free-standing rutile (P42/mnm) SnO2(110) slab with 6 cation layers, 2×1 cell, bare, doped with 2 Al for Sn and 1 O vacancy per 43 Å² cell, dopants in the second cation layer
functional: r2SCAN on r2SCAN+rVV10 geometries
remark: the same calculation in r2SCAN+rVV10 missed its lab check
segregation energy E_seg relative to the slab centre (negative = favourable): 0.103 eV per Al

vacuum-separated ZrO2 (100) slab containing 6 cation planes and constructed from the non-centrosymmetric orthorhombic structure (space group Pca2_1), polar axis c, 1×2 cell, bare, doped with 1 Al for Zr and 1 F for O per 51 Å² cell, dopants in the second cation layer
functional: one-shot HSE06 on r2SCAN+rVV10 orbitals and geometries
remark: the same calculation in r2SCAN+rVV10 missed its lab check; the doped film is only metastable with the dopants in the middle
segregation energy E_seg relative to the slab centre (negative = favourable): -0.639 eV per Al

free-standing rutile (P42/mnm) GeO2(110) slab with 6 cation layers, 2×1 cell, bare, doped with 2 Al for Ge and 1 O vacancy per 36 Å² cell, dopants in the outermost cation layer
functional: PBEsol on r2SCAN+rVV10 geometries
remark: the same calculation in r2SCAN+rVV10 missed its lab check
segregation energy E_seg relative to the slab centre (negative = favourable): -0.427 eV per Al